Calculated properties

## cubic Nb3Ir in Pm-3n, magnesium substituting for iridium (Mg_{Ir}), 1/8 substitution
HSE06 results
substitutional energy: 3.58 eV

## cubic Ag3Te in Pm-3m, lead substituting for silver (Pb_{Ag}), 1/24 substitution
AM05 results
remark: doubtful: it includes the strain energy of another functional's geometry
substitutional energy: 0.59 eV

## M-type GdTaO4 in C2/c, gold substituting for tantalum (Au_{Ta}), 1/4 substitution
PBEsol results
substitutional energy: 11.87 eV

## trigonal InGa2P2As in P3m1, carbon substituting for arsenic (C_{As}) (site 2 of 2), 1/6 substitution
r²SCAN+D3(BJ) results
remark: doubtful: it includes the strain energy of another functional's geometry
substitutional energy: 2.95 eV

## trigonal Mo2VSnS8 in P3m1, indium substituting for molybdenum (In_{Mo}) (site 1 of 2), 1/6 substitution
SOGGA results
remark: doubtful: it includes the strain energy of another functional's geometry
substitutional energy: 4.38 eV

## CaH4SeO6 in C2/c, S substituting for O (next to 2 H and 1 Se), 1 in 12
TPSS results
substitutional energy: 2.17 eV

## PtPd9Zn2 in P4/mmm, Ag substituting for Pd (site 1 of 4), 1 in 36
r2SCAN results
substitutional energy: 0.07 eV

## Ca2SnO4 in Pbam, Mo substituting for Ca, 1 in 8
TM results
remark: doubtful: it includes the strain energy of another functional's geometry
substitutional energy: 6.02 eV

## orthorhombic CaIrInGa2Al in Pmma, sodium substituting for calcium (Na_{Ca}), 1/4 substitution
r²SCAN+rVV10 results
substitutional energy: 1.41 eV

## SnGeBi2Te5 in R3m, S substituting for Te (next to 6 Bi), 1 in 20
optB88-vdW results
remark: doubtful: it includes the strain energy of another functional's geometry
substitutional energy: -0.37 eV

## orthorhombic Sc3P2 in Pnma, antimony substituting for phosphorus (Sb_{P}) (7-fold site), 1/16 substitution
r2SCAN results
substitutional energy: 1.78 eV

## monoclinic Cu2HgGeS3Se in Cm, tellurium substituting for selenium (Te_{Se}), 1/4 substitution
r2SCAN results
substitutional energy: 0.56 eV